formula; symmetry; method; result
Ag1 Fe1 Zn1; P4/nmm, No. 129; r2SCAN; "average partial charge on iron by Bader partitioning 0.07 e; average partial charge on silver by Bader partitioning -0.15 e; average partial charge on zinc by Bader partitioning 0.08 e"
C12H13ClN2O3; P21, No. 4; r2SCAN+rVV10; splitting of the top two valence bands 0.00 eV